crystal & case & functional & remark & result \\
\hline
cubic diamond (C) & Cu$_{i}$ center, charge +1 & PBEsol & from a small supercell, whose images affect the defect strongly; rough, as a distortion around the defect is nearly unstable & on-site force constant of Cu (in any direction) 33.3 eV/Å² \\
β-Ga$_2$O$_3$ & Cu$_{Ga}$ center, octahedral Ga site, neutral, 2 unpaired electrons & HSE06 & - & on-site force constant of Cu (softest direction) 15.9 eV/Å²; on-site force constant of Cu (intermediate direction) 20.6 eV/Å²; on-site force constant of Cu (stiffest direction) 20.6 eV/Å² \\
cubic BAs & Cu on B's site, charge -2 & r2SCAN & - & on-site force constant of Cu (in any direction) 14.5 eV/Å² \\
bixbyite In$_2$O$_3$ & Cu$_{i}$ center, charge +1 & PBEsol & rough, as an atom is too loosely held to be harmonic & on-site force constant of Cu (softest direction) 3.8 eV/Å²; on-site force constant of Cu (intermediate direction) 3.8 eV/Å²; on-site force constant of Cu (stiffest direction) 6.6 eV/Å² \\